Computed values

* ZrV3In2C2 in P3m1: DFT-r2SCAN basal-plane ρe-ph at 300 K 58.53 uOhm cm, e-ph resistivity at 300 K (I ∥ c) 195.6 uOhm cm, electron-phonon coupling constant λ 0.491, electron MFP at 300 K 3.134 nm
* Rb2MgCl4 in I4/mmm: v2-sregTM theoretical minimum direct band gap 5.282 eV
* HfTiN2O in I4mm, +1.6% biaxial strain in the (110) plane: DFT-PBEsol (remark: without LO-TO splitting) highest-frequency Γ mode without LO–TO splitting 767 cm^-1
* Mg2SnSiO6 in C2/m: DFT-r2SCAN (remark: doubtful) orientationally averaged effective hole mass (harmonic average) 2.288 m₀
* Ba2ZrNbO6 in Fm-3m: optB88-vdW density of states within about 0.2 eV of the Fermi energy 0.224 states/eV per atom
* BeZn4S4Te in R3m: DFT-r2SCAN average volume per atom 20.2 Å3/atom
* ZrTaV4 in F-43m: WC density of states within about 0.2 eV of the Fermi energy 1.733 states/eV per atom
* Cd3HgSn4S4 in Cm, +1% uniaxial strain along [001]: r2SCAN-L density of states within about 0.4 eV of the Fermi energy 0.211 states/eV per atom
* In2BC2 in I4/mmm: HSE12 (remark: without LO-TO splitting) highest-frequency Γ mode without LO–TO splitting 1514 cm^-1
* SrCuO6I in P312: DFT-HSE06 E_form -1.03 eV per atom
* Pt4Ni6LiAu in I4/mmm: DFT-r2SCAN (remark: doubtful) bulk modulus B0 186 GPa
* Ga4NP2Sb in P3m1, -2% uniaxial strain along [1-100]: DFT-r2SCAN (remark: without LO-TO splitting) highest-frequency Γ mode without LO–TO splitting 603 cm^-1